First-principles data

r²SCAN+SOC predicts that CaAgIn₅ (space group P4/mmm) has a density of states within about 0.2 eV of the Fermi level of 0.388 states/eV per atom.